DFT results

NaPbCoH6 [#216]
functional: HSE
remark: doubtful: it includes the strain energy of another functional's geometry
heat of formation: -0.04 eV per atom